Computed values

When the (100) surface plane of rutile vanadium dioxide (No. 136) (6.8 Å film) is calculated with RPBE, the mean density of states in a window of roughly ±0.2 eV centred on EF is 0.381 states/eV per atom, the spin polarisation near the Fermi level is 98.91 % and the maximum local spin moment is 1.462 μB.
We ran LDA on the (110) surface plane of NbRu2Al (No. 123) (8.7 Å film) and found that its mean density of states in a window of roughly ±0.2 eV centred on EF is 0.535 states/eV per atom.
When MnCo3 (Pm-3m) is calculated with optB86b-vdW (remark: doubtful), the mean density of states in a window of roughly ±0.2 eV centred on EF is 1.968 states/eV per atom and the avg. Fermi velocity vF is 2.153 10⁵ m/s.
We ran GGA-PBEsol on the (001) surface plane of rock-salt scandium antimonide (11.8 Å film) and found that its mean density of states in a window of roughly ±0.2 eV centred on EF is 0.173 states/eV per atom.
When a (100)-oriented slab of Zr4PtZn (about 11 Å thick ({001} on the underlying tetragonal axes), with Ti for the outermost Zr) is calculated with WC, the mean density of states in a window of roughly ±0.2 eV centred on EF is 1.277 states/eV per atom, the spin polarisation near the Fermi level is 6.33 % and the maximum local spin moment is 0.399 μB.
When the (100) surface plane of TiTa2W3 (No. 10) (8.4 Å film) is calculated with r²SCAN, the mean density of states in a window of roughly ±0.2 eV centred on EF is 1.087 states/eV per atom.
We ran WC on the (11-20) surface plane of Ca2N (dicalcium nitride) (No. 166) (8.9 Å film) and found that its mean density of states in a window of roughly ±0.2 eV centred on EF is 0.261 states/eV per atom.
We ran vdW-DF-C09 on LaFeSi (No. 129) and found that its mean density of states in a window of roughly ±0.2 eV centred on EF is 0.908 states/eV per atom.
When the (100) surface plane of TiGeSi (No. 15) (4.2 Å film) is calculated with r²SCAN, the mean density of states in a window of roughly ±0.2 eV centred on EF is 0.527 states/eV per atom.
When the (0001) surface plane of Zr3CN (No. 148) (10.5 Å film) is calculated with GGA-PBEsol, the mean density of states in a window of roughly ±0.2 eV centred on EF is 0.729 states/eV per atom.
When the (010) surface plane of Zr2GaBi (No. 38) (3.9 Å film) is calculated with GGA-PBE, the mean density of states in a window of roughly ±0.2 eV centred on EF is 1.295 states/eV per atom.
When the (100) surface plane of SrCuNiAs2 (No. 119) (6.2 Å film) is calculated with GGA-PBEsol, the mean density of states in a window of roughly ±0.2 eV centred on EF is 0.571 states/eV per atom.
We ran r²SCAN on a (001) film of ZrSb (about 8 Å thick, with Ga for the outermost Sb) and found that its mean density of states in a window of roughly ±0.2 eV centred on EF is 0.598 states/eV per atom.
We ran GGA-PBEsol on the (100) surface of Ni2GeNb (Pmmn) (8.0 Å film) and found that its mean density of states in a window of roughly ±0.2 eV centred on EF is 1.030 states/eV per atom.
When the (110) surface plane of MgZnSe2 (No. 123) (13.6 Å film) is calculated with GGA-PBEsol (remark: doubtful), the mean density of states in a window of roughly ±0.2 eV centred on EF is 0.103 states/eV per atom.
When the (10-10) surface plane of hexagonal nickel selenide (15.8 Å film) is calculated with BLYP, the mean density of states in a window of roughly ±0.2 eV centred on EF is 0.881 states/eV per atom.
When the (11-20) surface plane of KPtS6I (No. 149) (9.2 Å film) is calculated with GGA-PBEsol (remark: doubtful: the average over energy may be far from the value at the Fermi level itself, and can even change the other way), the mean density of states in a window of roughly ±0.2 eV centred on EF is 0.437 states/eV per atom.
We ran GGA-PBE on the (001) surface plane of IrPt2 (No. 71) (12.5 Å film) and found that its mean density of states in a window of roughly ±0.2 eV centred on EF is 1.848 states/eV per atom.
We ran GGA-PBE on W2Ni (No. 139) and found that its mean density of states in a window of roughly ±0.2 eV centred on EF is 1.400 states/eV per atom and its avg. Fermi velocity vF is 1.999 10⁵ m/s.
When a (100)-oriented slab of CeFeSi (about 8 Å thick (on the ordered crystal's own axes), with Sn for the outermost Si) is calculated with GGA-PBEsol (remark: doubtful: the average over energy may be far from the value at the Fermi level itself, and can even change the other way), the mean density of states in a window of roughly ±0.2 eV centred on EF is 1.232 states/eV per atom.
We ran GGA-PBE on the (100) surface of ScNi2Si2 (I4/mmm) (3.8 Å film) and found that its mean density of states in a window of roughly ±0.2 eV centred on EF is 0.711 states/eV per atom.
When the (10-10) surface plane of Ta2NbC3 (No. 164) (11.0 Å film) is calculated with r²SCAN, the mean density of states in a window of roughly ±0.2 eV centred on EF is 0.351 states/eV per atom.
We ran LDA on NbSe2 (niobium diselenide) (No. 166) and found that its mean density of states in a window of roughly ±0.2 eV centred on EF is 0.580 states/eV per atom and its avg. Fermi velocity vF is 4.828 10⁵ m/s.
When the (111) surface of La3Mg (Pm-3m) (5.8 Å film) is calculated with GGA-PBE, the mean density of states in a window of roughly ±0.2 eV centred on EF is 1.523 states/eV per atom.